Computed values

Crystal & Symmetry & Method & Remark & Y2GeSiO7–Sc2GeSiO7 mixing energy (Cm endmembers as reference) [meV per atom] \\
\hline
GeO7ScSiY & P1, no. 1 & DFT-r2SCAN & doubtful: it includes the strain energy of another functional's geometry & -4.164 \\